Simulation summary

An N atom (in C6H18HfN3; bonded to 2 C and Hf) of the adsorbed product of the step Hf(NMe2)3* → Hf(NMe2)2* + NMe2* (earlier: Hf(NMe2)4 dissociates at its bond to NMe2) on clean Ge(100)-p(2×2) surface with asymmetric dimers (coverage 0.78 × 10¹⁴ cm⁻²) was studied in PBEsol ΔSCF on r2SCAN+rVV10 geometries (remark: not checked against measurements; the product may have lower forms; less sure, as electrons probably drifted into a level that the hole pulls down), where its N 1s binding energy minus that of N bonded to 2 C and one Hf in Hf(NMe2)4 gas equals 0.42 eV.
An N atom (bonded to N, and to N of the surface) of intact adsorbed N2O on clean (10-10)-oriented AlN surface (coverage 1.08 × 10¹⁴ cm⁻²) was studied in HSE06 ΔSCF on r2SCAN+rVV10 geometries (remark: not checked against measurements), where its N 1s binding energy shift relative to N bonded to N in gas-phase N2O equals -3.72 eV.
An N atom (bonded to 1 Si at 1.78 Å and 3 Ga at 2.00 to 2.01 Å; bonded to the added Si; 1.5 Å into the GaN from the interface at the Ga face (0001) of GaN) at a Ga dangling bond (backed by three N) with Si in place of the Ga (charge +1; spin moment 1 μB; 1.0 Å into the GaN from the interface at the Ga face (0001) of GaN) in a stack of Al2SiO5 on GaN(0001) was studied in PBEsol ΔSCF on HSE06 geometries (remark: atoms' shifts narrowly missed their lab check; one small model of the interface; the mean of any spin-split line), where its N 1s binding energy minus its average over interior sites of the GaN without the defect equals 0.89 eV.
Within HSE06 ΔSCF on r2SCAN+rVV10 geometries, an N atom (bonded to 2 C and Hf, and to Hf of the surface; one of 2 alike) of intact adsorbed Hf(NEtMe)4 on hydroxylated m-HfO2(-111) with terminal and bridging OH coverages of 2.3 and 2.3 nm⁻² (coverage 0.76 × 10¹⁴ cm⁻²) (remark: not checked against measurements) is found to have a XPS chemical shift of N 1s referenced to N bonded to 2 C and one Hf in TEMAHf vapor of -0.11 eV.
An N atom (bonded to 4 Si at 1.86 to 1.95 Å; 3.2 Å from the defect's centre; 3.8 Å into the amorphous Si3N4 from the interface at the Ga face (0001) of GaN) at an N vacancy (charge +1; 5.3 Å into the amorphous Si3N4 from the interface at the N face (000-1) of GaN) in a stack of Si3N4 on polar GaN surfaces was studied in HSE06 ΔSCF (remark: atoms' shifts narrowly missed their lab check; one small model of the interface; includes a wider rearrangement of the stack; atoms move off their sites; a bond of the stack has broken), where its defect-induced shift in the N 1s binding energy of the same atom equals 1.73 eV.